bare monoclinic HfO2(001), ordered monolayer of the phosphonic acid C11H26NO3P (R-PO(OH)2 → RPO3H* + H*, R = 11-aminoundecyl, H* on a surface anion), 3.79 molecules per nm², 1 per cell; BEEF-vdW on rev-vdW-DF2 geometries (remark: this kind of calculation missed its lab check; such changes were mostly too negative; the surface may rebuild to a lower form); change in work function on coating (the step in the vacuum level, with no band bending): -2.37 eV
elementary step HCOOH* → HCOO* + H* on EtCp-covered Rh(111) (1.9 EtCp nm⁻²), 1.57 nm² cell; harmonic transition-state theory on RPBE//rev-vdW-DF2 (remark: any barrier to entering the layer is left out); log10 of the reaction probability per collision from the gas (300 °C, if the layer doesn't block it): -6.8
beta-gallium(III) oxide (C2/m), Bi-on-Ga substitution (Bi_Ga), charge +1, spin 1/2, on the Ga site with 6 O at a mean 2.00 Å, about Cs symmetry, nucleus: Bi with 6 O at 2.14 to 2.25 Å, part of the defect and with the most spin; PBEsol on HSE06 geometries (remark: the isotropic part lacks core polarization); isotropic ²⁰⁹Bi hyperfine coupling a: 24191 MHz; axial ²⁰⁹Bi hyperfine coupling b (A∥ = a + 2b): -4.21 MHz
Si–N bond cleavage in Si(CH3)2(NH2)-NHSiH3 (SiCN cluster model) by HF with HCl in aqueous solution, 3 further explicit waters, etchant at 1 mol/L, its parts already together, associative path; ωB97M-V/SMD//B3LYP-D4 (remark: this method missed its lab check; in ωB97M-V/SMD it lies below a neighboring minimum, so is no barrier from that side); Gibbs energy of the second transition state relative to the separated reactants (H transfer, 25 °C): -42.8 kJ/mol